Simulation summary

Compound, Symmetry, Case, Theory, Remark, Result
O vacancy with added NH near the interface of amorphous Al2O3 on amorphous In3GaZn2O8, -, 0.4 angstroms inside the In3GaZn2O8 (amorphous) from interface 1, r2SCAN, one site in one model; a metastable level in HSE06; the glass itself may hold the carrier; includes a wider rearrangement of the stack; the same calculation in HSE06 missed its lab check, (+3/+2) charge transition level above the VBM of amorphous In3GaZn2O8 0.88 eV
amorphous In-Ga oxide (In:Ga = 1:2), -, "In atom (neighbours O at 2.09, 2.11, 2.17 and 2.19 Å; H at 2.03 Å; nearest metal Ga at 2.90 Å; 1.8 Å from the defect) at an O vacancy holding one H (charge 0; as H on metal; the missing O was bonded to 2 In and 1 Ga; nearest metals In at 1.8 Å, Ga at 1.9 Å, In at 2.4 Å, Ga at 3.2 Å and Ga at 3.3 Å)", LAK on r2SCAN geometries, not checked against measurements; a learned potential made the glass; it may ionize in a larger cell; the isotropic part lacks core polarization; this form is never the stable one in HSE06, a_iso(¹¹⁵In) 483 MHz; principal value of A(¹¹⁵In) with the smallest magnitude 442 MHz; A_mid(¹¹⁵In) (hyperfine principal value of intermediate magnitude) 449 MHz; ¹¹⁵In hyperfine coupling tensor principal component (largest in magnitude) 557 MHz
conversion of surface-bound N(CH3)2 and CH3OH into surface-bound HN(CH3)2 and CH3O on Mo(321), -, -, rev-vdW-DF2, -, O-H bond length in the transition state (breaking bond) 1.01 angstrom; d(N–H) at the transition state for the incipient bond 1.91 angstrom; modulus of the imaginary harmonic frequency of the transition structure on a rigid slab 65 cm-1; Bader charge on the adsorbate in the transition state (net) -0.52 e; E_ZPE(TS) − E_ZPE(IS) -0.01 eV
RP Ca4Hf3O10, -, "unstressed P21/c phase, ideal Ruddlesden-Popper setting with a ≤ b", PBEsol, the Ruddlesden-Popper cell can't hold tilts that may lower it, a-axis lattice constant 3.996 angstrom; unit cell parameter b 3.996 angstrom; c-axis lattice constant 27.758 angstrom; V per formula unit 221.50 Å3
O at the coincidence interface of Mo(110) with Al-terminated α-Al2O3(0001), -, "one solute atom per 0.77 nm², matched at 11:4 surface cells, rotated by 7.1°, Al2O3 strained by 2.4% and -3.9%", RPBE, "the same calculation in r2SCAN missed its lab check; an idealized interface, with no sites tried inside the Al2O3; the cell's two interfaces act on each other across the thin layer", "effect of solute on work of separation, per solute atom, Rice-Wang (positive = cohesion-enhancing, negative = embrittling), Mo-side fracture surface carrying the solute 0.16 eV"
rutile TiO2 with 2 Al for Ti and 1 O vacancy in 16 formula units, -, "lowest arrangement found, (110) film strained 50% of the way to the lattice of RuO2, space group Cm, the ideal rutile cell's axes a ≤ b", PBEsol, "not checked against measurements; the rutile cell can't hold a distortion that may lower it; for one orientation of the dopants; the cell is polar, so this may be a frozen ferroelectric's response; undoped rutile TiO2 comes out much too soft; includes local shifts around the defects", polarization estimated from nominal ionic charges 16.7 μC/cm2
"freestanding HfO2 membrane with (001) faces and 6 cation layers, derived from the tetragonal P42/nmc polymorph", -, "hkl relative to a 3.6 Å × 3.6 Å × 5.2 Å cell, unpassivated", HSE06 on r2SCAN+rVV10 geometries, not checked against measurements; the k-mesh can miss a band edge, E_vac − E_CBM(bulk) averaged over both faces 2.79 eV
boron at the coincidence-lattice interface of iridium (111) with the tantalum-terminated (0001) face of WC-type TaN, -, "1 solute per 1.02 nm², 16:13 surface unit cell match, twist angle 13.9°, TaN strain 2.7% and 2.7%", r2SCAN, "not checked against measurements; an idealized interface, with no sites tried inside the TaN; the host has moments that may be an artifact; the conductor would break within itself first", "E_FS^seg, bulk Ir interstitial site to Ir fracture surface (negative if bound) -1.37 eV"
"Cu2O(100) with 5.6 bridging OH per nm² (a model of copper's native oxide), carrying the product of O-H* + RuO4 → O-RuO3(OH)*", -, "reaction RuO3(OH)* + H2 → (RuO3(OH)·H2)* (with its H-H bond parted), in-plane cell area 1.43 nm², pressure of the gas 10 Pa", transition-state theory on HSE06-D3(BJ)//r2SCAN+rVV10, not checked against measurements; the precursor's own reaction is doubtful, "Arrhenius activation energy for reaction from the adsorbed state (250 °C) 1.06 eV; log10 of the forward rate constant from the adsorbed state (s⁻¹) at 250 °C 0.6; log10 k_r (reverse reaction, k_r in s⁻¹) at 250 °C -20.8; lg of the reactive collision probability at the surface at 250 °C -12.2"
wurtzite GaN, -, "(Fe_Ga + V_N) complex, q = +2, S = 2, approx. Cs point group", DD-PBE0 on HSE06 geometries, -, integrated spin density summed over all Fe sites 3.70 electrons; integrated spin density summed over all Ga sites -0.07 electrons; integrated spin density summed over all N sites 0.37 electrons
"freestanding Hf0.5Zr0.5O2 membrane with (101) faces and 6 cation layers, derived from the tetragonal P42/nmc polymorph", -, "indexed on a 3.6 × 3.6 × 5.2 Å cell, Hf and Zr in alternate planes, bare, doped with 1 Ge for Hf per 45 Å² cell, dopants in the outermost cation layer", PBEsol on r2SCAN+rVV10 geometries, the same calculation in r2SCAN+rVV10 missed its lab check, segregation energy from the film's middle (negative if favorable) 0.052 eV per Ge
amorphous Al2O3 with 7.2 OH/nm², -, "reaction O-H* + MoO2Br2 → O-MoO2Br* + HBr at a full inhibitor layer of acetic acid (bound by AcOH + OH* → C2H3O2* + H2O; 5.4 per nm²), in-plane cell area 1.11 nm², pressure of the gas 10 Pa", transition-state theory on ωB97M-V//r2SCAN+rVV10, not checked against measurements; one patch of a glass that a learned potential made; the reference layer relaxed to a lower form; the slab has a lower form; with estimated vibrations, "log10 of the net rate per site in s⁻¹ at 250 °C, ignoring competing reactions -9.2; log10 of the net rate per site in s⁻¹ at 400 °C, ignoring competing reactions -7.3; log10 of the net rate per site in s⁻¹ at 550 °C, ignoring competing reactions -6.1"
two-atom system of uncharged Ne and Sn in free space, -, "collision: head-on, energy: CM frame, electronic state: lowest found", scalar-relativistic MP2, not checked against measurements, distance of closest approach at 1000 eV 0.4982 angstrom; distance of closest approach at 3000 eV 0.3284 angstrom
amorphous In-Ga-Zn oxide (In:Ga:Zn = 3:1:2), -, "O atom (neighbours In at 2.06 Å (which has 4 O), In at 2.07 Å (5 O), In at 2.17 Å (5 O); 2.08 Å from the defect) at an O vacancy (charge +2; the missing O was bonded to 2 In and 1 Ga; nearest metals In at 2.3 Å, In at 2.4 Å, Ga at 2.6 Å, Zn at 3.4 Å and Ga at 3.5 Å)", HSE06 on r2SCAN geometries, such values missed their lab check; a learned potential made the glass, electric quadrupole coupling constant C_Q of the O-17 nucleus 5.94 MHz; η (EFG) 0.33
gaseous Rh(iPr-amd), -, "name: (N,N'-diisopropylacetamidinato)rhodium", B2GP-PLYP-D3(BJ)//ωB97X-D3(BJ), not checked against measurements; a ground state's spin is unsure, adiabatic ionization potential 6.09 eV; electron affinity (adiabatic) 0.38 eV; vertical photodetachment energy of the anion 0.56 eV
orthorhombic titanium silicide (TiSi2), Fddd, Au_Si center, optB86b-vdW on r2SCAN geometries, not checked against measurements, dissolution energy of Au with elemental bulk Au and Si as reference states 1.63 eV
the reaction Ta(Cp)* → Ta* + (Cp)* on Al-terminated Al3Ta(110), -, -, harmonic transition-state theory on optB88-vdW//rev-vdW-DF2, the same calculation in rev-vdW-DF2 missed its lab check on barriers, "log10(k_f/s⁻¹) at 200 °C -13.3; log10(k_f/s⁻¹) at 300 °C -8.7; log10(k_f/s⁻¹) at 400 °C -5.4; log₁₀(k_−1/s⁻¹), reverse step, per site with θ = 1 for each reacting adsorbate, T = 300 °C 8.4"
hexagonal Ru, P63/mmc, "W_Ru at the prismatic ⟨a⟩ edge dislocation, Burgers vector b = 1/3⟨11-20⟩, dislocation line ∥ [0001], glide plane (1-100), defect spacing along the line 8.5 Å", RPBE on PBEsol geometries, the same calculation in r2SCAN missed its lab check in other metals, binding energy to the dislocation (positive = attractive) 0.38 eV
gaseous CoO(CO)3, -, -, ωB97M-V//ωB97X-D3(BJ), "the doublet is spin-contaminated, so the true gap may be twice this", energy of the doublet relative to the quartet 2.9 kJ/mol
"Si(110), with one H on each top Si atom", -, "etch step (*Si)(*SiH)2SiF + HF(g) + HF(g) → (*SiH)2SiF2 + *SiH + HF(g) (HF breaking the Si-Si back bond, with a second HF as the proton's relay), 1.25 nm² cell", rev-vdW-DF2//r2SCAN+rVV10, r2SCAN+rVV10 missed its lab check on barriers, activation energy from the adsorbed state 1.80 eV; saddle-point energy relative to the separated-reactant asymptote 1.12 eV; backward barrier from a reaction intermediate 2.26 eV
"H loss from cyclo[CH2CH2CH2CH2CH2]* to the surface, giving cyclo[CH2CH2CH2CH2CH]* + H*, on Rh(211)", -, -, RPBE//rev-vdW-DF2, "the reactant is unbound in this method, so this means little", activation energy (E_a) relative to the adsorbed reactant state 0.61 eV
Mo adatom on a free-standing 1H-MoS2 monolayer with a nearest-neighbour S divacancy in the top layer, -, at the energy maximum along the penetration reaction coordinate, r2SCAN+rVV10, -, deformation energy of the sheet 4.33 eV
the gas-phase oxidative addition Ru(CH2CHCHCH2)(CO)2 + HI → RuH(CH2CHCHCH2)I(CO)2, -, -, PW6B95-D3(BJ)//ωB97X-D3(BJ), "the same calculation in ωB97M-V missed its lab check on transition metals' reaction enthalpies; a species has a lower, rearranged form; the path may end in a higher isomer of the product", reaction enthalpy ΔH_r (298 K) -139.4 kJ/mol
amorphous 2:1:2 indium-gallium-zinc oxide, -, "O atom (bonded to 2 In and 1 Zn; 3.00 Å from the defect) at an O vacancy holding two H (charge 0; as two H on metals; the missing O was bonded to 2 In and 2 Zn; nearest metals In at 2.2 Å, In at 2.2 Å, Zn at 2.6 Å, Zn at 3.1 Å and In at 3.7 Å)", r2SCAN, not checked against measurements; a learned potential made the glass; with the core hole its sign may differ, initial-state O 1s core-level binding energy shift relative to the O average in the defect-free film -0.64 eV; initial-state oxygen 1s core-electron binding energy minus that of the same atom without the defect -0.09 eV
the aqueous cleavage of the Si-O bond of Si(NH2)3-OSiH3 (a cluster model of silicon oxynitride) by F⁻, -, "3 further explicit waters, etchant at 1 mol/L, associative path", ωB97M-V/SMD//B3LYP-D4, this method missed its lab check, "relative Gibbs energy of the pre-reactive complex (25 °C, separated reactants as zero) 35.7 kJ/mol; Gibbs free energy of the first transition state (Si-F bond formation) relative to the separated reactants at 25 °C 52.6 kJ/mol; ΔG(separated reactants → intermediate adduct) at 25 °C 31.4 kJ/mol; G_rel(TS2) at 25 °C (Si–O bond rupture, isolated reactants = 0) 69.3 kJ/mol; Gibbs free energy of the product complex relative to the separated reactants at 25 °C 11.0 kJ/mol"
zinc blende InP, F-43m, "Cd_In center, charge state -1, free-carrier scattering neglected, defect concentration 1 × 10²⁰ cm⁻³, T = 300 K, RTA", HSE06 (partly with r2SCAN force constants) + T-matrix and Boltzmann transport, the same calculation in r2SCAN missed its lab check on dopants that give free carriers; the defect's scattering is probably a little low, frequency at which the cumulative κ_L reaches 50% of its total 1.4 THz; Λ_ph at 50% cumulative κ_ph 620 nm
Ti(N(CH3)2)2Cl2* + Al(CH3)2Cl* → Ti(N(CH3)2)2Cl* + Al(CH3)2Cl2* on the Al-terminated γ-TiAl(110) surface, -, -, r2SCAN+rVV10//rev-vdW-DF2, this method puts whole depositions too far uphill; the slab's lower magnetic state isn't used, reaction energy with each species adsorbed separately 0.40 eV
gas-phase reaction BiEt3 → BiHEt2 + C2H4, -, -, PBE0-D3(BJ), -, "imaginary frequency of the transition state (absolute value) 725 cm-1; breaking C-H bond length in the transition state 1.349 angstrom; breaking Bi-C bond length in the transition state 3.030 angstrom; r‡(Bi···H), forming 2.031 angstrom"
"SiMe2(NMe2)2 adsorbed on Ir(111), with a quarter layer of O in fcc hollows (2×2)", -, "molecular adsorbate, areal density 0.98 nm⁻²", r2SCAN+rVV10, -, net Bader charge of the adsorbate 0.46 e; ΔΦ_ads -1.80 eV
Ti at the Cu(111)/α-quartz SiO2(0001) coincidence interface with O-terminated SiO2, -, "1 solute per 0.66 nm², 4:1 surface unit cell match, twist angle 0°, SiO2 strain 2.8% and 2.8%", r2SCAN, "not checked against measurements; an idealized interface, with no sites tried inside the SiO2; the conductor would break within itself first; the bare oxygen-rich face may have a lower form", "fracture-surface segregation energy of a solute in Cu, from a bulk substitutional site to the Cu fracture surface, negative if bound -0.63 eV"
amorphous-phase Zn2SiO4, -, "reaction Si-O + H2O → Si-OH + H-O of one molecule with one Si-O bond, at one typical 1.62 Å bond of the attacked SiO4 unit, leaving O shared by 1 Si and 2 Zn, its other bonds at 120° and 141° to this one", PBE0-D3(BJ) on r2SCAN+rVV10 geometries, a learned potential made the glass; the attacked bond doesn't fully break, calculated zone-centre energy gap of the cell at the product geometry 4.80 eV
"amorphous SiO2 of ordinary density, built by bond switching", -, "one H2O molecule, at one cell's lowest site, centred 2.11 Å from the nearest atom of the undisturbed glass, closest contact H to O 1.83 Å, at rest", r2SCAN+rVV10, the glass is a bond-switching model, largest harmonic wavenumber of the guest species with the host immobilized 3680 cm-1; rigid-host harmonic frequency ω of guest mode 2 (in descending order of frequency) 3420 cm-1; 3rd highest harmonic frequency from the guest-only partial Hessian 1590 cm-1; 4th highest harmonic eigenfrequency of the guest with the glass immobilised 890 cm-1; 5th highest harmonic eigenfrequency of the guest with the glass immobilised 640 cm-1; 6th highest harmonic eigenfrequency of the guest with the glass immobilised 560 cm-1